{"formula": "W3MoSe8", "sg": "P-6m2", "case": "(0001) plane strained biaxially by -2%", "xc": "PBE+D3(BJ)", "remark": "doubtful", "direction-averaged hole mass mh (harmonic mean) [m₀]": 1.037}